In₂O₃ in the amorphous state, O atom (bonded to 4 In at 2.09 to 2.39 Å), melt-quench model no. 5, without defects by r²SCAN (remark: such values missed their lab check; a learned potential made the glass) → quadrupole coupling C_Q of ¹⁷O 3.71 MHz, field-gradient asymmetry η 0.22
amorphous In-Ga-Zn oxide (In:Ga:Zn = 2:1:1), O atom (bonded to 3 In and 1 Ga; 2.92 Å from the defect) at an O vacancy with one H 2.1 Å away (charge -1; as H on metal; the missing O was bonded to 2 In and 1 Ga; the metals nearest to the vacant site are Ga at 1.5 Å, In at 1.7 Å, In at 2.3 Å, Ga at 3.8 Å and In at 3.9 Å) by HSE06 on r²SCAN geometries (remark: such values missed their lab check; a learned potential made the glass; metals trap two of the electrons, and in HSE06 such forms are almost never as stable as charge +1) → quadrupole coupling C_Q of ¹⁷O 1.55 MHz
amorphous Ga-Zn oxide (Ga:Zn = 1:2), O atom (bonded to 1 Ga and 2 Zn at 1.81 to 1.93 Å) (the higher in coupling of 2 such), defect-free, quenched sample 7 by HSE06 on r²SCAN geometries (remark: such values missed their lab check; a learned potential made the glass) → quadrupole coupling C_Q of ¹⁷O 5.11 MHz
amorphous GaZnO_x (Ga/Zn = 1/1), O atom (bonded to 4 Zn; 3.73 Å from the defect) at an O vacancy holding two H (charge +2; as one H on metal and a hydroxyl; the missing O was bonded to 1 Ga and 2 Zn; nearest metals Ga at 1.7 Å, Zn at 2.1 Å, Zn at 2.1 Å, Zn at 2.9 Å and Zn at 3.8 Å) by LAK on r²SCAN geometries (remark: such values missed their lab check; a learned potential made the glass) → quadrupole coupling C_Q of ¹⁷O 1.62 MHz
amorphous GaZnO_x (Ga/Zn = 1/5), O atom (bonded to 4 Zn; 3.10 Å from the defect) at an O vacancy holding two H (charge +2; as one H on metal and a hydroxyl; the missing O was bonded to 4 Zn; nearest metals Zn at 1.9 Å, Zn at 1.9 Å, Zn at 2.3 Å, Zn at 2.9 Å and Zn at 3.1 Å) by HSE06 on r²SCAN geometries (remark: such values missed their lab check; a learned potential made the glass) → quadrupole coupling C_Q of ¹⁷O 2.89 MHz
amorphous InGaZnO_x (In/Ga/Zn molar ratio 5/1/3), O atom (bonded to 1 In, 1 Ga and 2 Zn; 3.05 Å from the defect) at interstitial H (charge +1; as a hydroxyl; nearest metals Ga at 2.3 Å, In at 2.5 Å, Ga at 2.8 Å, In at 2.9 Å and Zn at 3.0 Å) by LAK on r²SCAN geometries (remark: such values missed their lab check; a learned potential made the glass; includes a lasting rearrangement of the glass) → quadrupole coupling C_Q of ¹⁷O 3.55 MHz
amorphous InGaO_x (In/Ga = 2/1), O atom (bonded to 2 In and 1 Ga; 2.59 Å from the defect) at an O vacancy with one H 4.3 Å away (charge -1; as H on metal; the missing O was bonded to 2 In and 1 Ga; the metals nearest to the vacant site are In at 1.8 Å, In at 2.0 Å, In at 2.2 Å, In at 2.3 Å and In at 3.8 Å) by r²SCAN (remark: such values missed their lab check; a learned potential made the glass; it may ionize in a larger cell; metals trap two of the electrons, and in HSE06 such forms are almost never as stable as charge +1) → quadrupole coupling C_Q of ¹⁷O 5.07 MHz, field-gradient asymmetry η 0.69
amorphous InGaZnO_x (In/Ga/Zn molar ratio 1/3/6), O atom (bonded to 1 Ga and 2 Zn; 1.56 Å from the defect) at interstitial H (charge -1; as a hydroxyl; nearest metals Zn at 2.3 Å, Zn at 2.4 Å, Ga at 2.6 Å, Zn at 2.6 Å and In at 3.0 Å) by HSE06 on r²SCAN geometries (remark: such values missed their lab check; a learned potential made the glass; metals trap two of the electrons, and in HSE06 such forms are almost never as stable as charge +1; includes a lasting rearrangement of the glass) → quadrupole coupling C_Q of ¹⁷O 3.78 MHz